Calculated properties

Task: estimate the HSE06 + SOC result for chalcopyrite AIS [I-42d].
Answer: undoped carriers of each sign (900 K) 3.6e+15 per cm³

Q: What does r2SCAN meta-GGA give for MgGaRhO4 [Imma] (calculated at 600 K)?
A: The lattice thermal conductivity (a) is 21 W/(m K), the lattice thermal conductivity (b) is 26 W/(m K) and the lattice thermal conductivity (c) is 18 W/(m K).

Task: estimate the r2SCAN meta-GGA result for LaZn2 [Imma].
Answer: mean phonon frequency (La) 85 cm-1 and mean phonon frequency (Zn) 122 cm-1

Q: What does r2SCAN+rVV10 and r2SCAN give for CaLaPS [R3m]?
A: The strongest infrared line is 229 cm-1, the strongest infrared line's intensity is 1064 km/mol, the total infrared intensity is 2711 km/mol and the highest polar longitudinal frequency is 324 cm-1.